1. Cu2O(100) with 5.6 bridging OH per nm² (a model of copper's native oxide), reaction C5H7O2* + H2O → Hacac + OH* at a full inhibitor layer of acetylacetone (enol) (bound by Hacac + OH* → C5H7O2* + H2O; 2.8 per nm²), 1.43 nm² cell, gas at 10 Pa: transition-state theory on HSE06-D3(BJ)//r²SCAN+rVV10 (remark: r2SCAN+rVV10 missed its lab check on layers' densities and losses; a higher saddle may lie on the way; the saddle covers only part of the step; the top comes before the co-reactant splits) log10 of the net rate per site in s⁻¹, ignoring competing reactions (150 °C) -8.0, log10 of the net rate per site in s⁻¹, ignoring competing reactions (250 °C) -6.3, log10 of the net rate per site in s⁻¹, ignoring competing reactions (350 °C) -5.2, log10 of the net rate per site in s⁻¹, ignoring competing reactions (450 °C) -4.3
2. non-crystalline SiO2 with 4.1 surface OH groups per square nanometer, reaction O-H* + AlMe2(OiPr) → O-AlMe(OiPr)* + CH4 (AlMe2(OiPr) = isopropoxodimethylaluminium), 1.45 nm² periodic slab, gas held at 10 Pa: transition-state theory on r²SCAN+rVV10 (remark: this method missed its lab check on sticking probabilities; one patch of a glass that a learned potential made; the adsorbed and transition states count from slightly different forms of the surface; the slab has a lower form; with estimated vibrations) log10 of the net rate per site in s⁻¹, ignoring competing reactions (150 °C) 4.3, log10 of the net rate per site in s⁻¹, ignoring competing reactions (250 °C) 4.3, log10 of the net rate per site in s⁻¹, ignoring competing reactions (350 °C) 4.3, log10 of the net rate per site in s⁻¹, ignoring competing reactions (450 °C) 4.1
3. non-crystalline HfO2 with 6.7 surface OH groups per square nanometer, reaction O-H* + Hf(MeCp)2Me(OMe) → O-Hf(MeCp)2Me* + MeOH (Hf(MeCp)2Me(OMe) = methoxo(methyl)bis(methylcyclopentadienyl)hafnium) at a full inhibitor layer of butanethiol (bound by BuSH + OH* → C4H9S* + H2O; 3.3 per nm²), less one molecule per cell,, 1.19 nm² periodic slab, gas held at 10 Pa: transition-state theory on ωB97M-V//r²SCAN+rVV10 (remark: not checked against measurements; one patch of a glass that a learned potential made; with estimated vibrations) log10 of the net rate per site in s⁻¹, ignoring competing reactions (150 °C) 1.5, log10 of the net rate per site in s⁻¹, ignoring competing reactions (250 °C) 1.1, log10 of the net rate per site in s⁻¹, ignoring competing reactions (350 °C) 0.4
4. non-crystalline Si3N4 with 4.3 surface NH2 and 4.3 surface NH per square nanometer, reaction C2F3O2* + H* → CHF3 + CO2* at a full inhibitor layer of CF3COOH (bound by CF3COOH + NH2* → C2O2F3* + NH3; 3.4 per nm²), simulation cell cross-section 1.16 nm²: transition-state theory on HSE06-D3(BJ)//r²SCAN+rVV10 (remark: r2SCAN+rVV10 missed its lab check on layers' densities and losses; its edge-sharing tetrahedra may be unusually reactive; one patch of a glass that a learned potential made; the loss may only thin the layer; the slab has a lower form) log10 of the net rate per site in s⁻¹, ignoring competing reactions (150 °C) -22.2, log10 of the net rate per site in s⁻¹, ignoring competing reactions (250 °C) -15.3, log10 of the net rate per site in s⁻¹, ignoring competing reactions (350 °C) -10.7, log10 of the net rate per site in s⁻¹, ignoring competing reactions (450 °C) -7.3